{"compound": "PdSbPo", "space_group": "R3", "method": "PBE with spin-orbit coupling", "⟨ΔE_spin⟩ at EF (DFT-PBE) [meV]": 102}